rhombohedral CaYSeS [No. 160]
functional: PBEsol
bulk modulus B_0: 74 GPa

Mg2Cd2ZnSe5 [I-4m2]
functional: PET-MAD-S 1.6 (machine-learned potential)
bulk modulus B_0: 50 GPa

tetragonal MnSiAl [No. 131]
functional: HSE06
remark: doubtful
bulk modulus B_0: 32 GPa

rhombohedral LaZnSbN [No. 160]
functional: MACE-MPA-0 (machine-learned potential)
bulk modulus B_0: 58 GPa

tetragonal CoNiCu [No. 99]
functional: SevenNet-0 (machine-learned potential)
bulk modulus B_0: 187 GPa

rhombohedral Ag3VS3Se [No. 160]
functional: PBEsol
bulk modulus B_0: 29 GPa

rhombohedral TeSeO6 [No. 155], m/n superlattice, m = 2, n = 2
functional: PET-MAD-S 1.6 (machine-learned potential)
bulk modulus B_0: 132 GPa

trigonal Cd2MgSTe2 [No. 156]
functional: PBEsol
bulk modulus B_0: 44 GPa

NbPdGa [P-6m2]
functional: PBEsol
bulk modulus B_0: 184 GPa

RbBa2TaO5 [Immm]
functional: HSE06
bulk modulus B_0: 87 GPa

Ca2CdI2Br4 [C2/m]
functional: LDA
bulk modulus B_0: 18 GPa

Y2TeSe3 [P-4m2]
functional: PBEsol
bulk modulus B_0: 77 GPa

SnAs2Te4 [R-3m]
functional: rVV10
bulk modulus B_0: 39 GPa

AuIn [C2/m]
functional: PBEsol
bulk modulus B_0: 50 GPa

TiZn2Sn [P4/mmm]
functional: PET-OMAD-S (machine-learned potential)
bulk modulus B_0: 102 GPa

cubic Mg6ZrO8 [No. 225]
functional: MACE-MPA-0 (machine-learned potential)
bulk modulus B_0: 126 GPa